Simulation summary

At the PBE+D3(BJ) level, InBi (F-43m) shows a ΔE relative to P4/nmm of 89.57 meV/atom.
At the PET-OMat-S (machine-learned potential) level, AgZr (Pm-3m) shows a ΔE relative to P4/nmm of 145.6 meV/atom.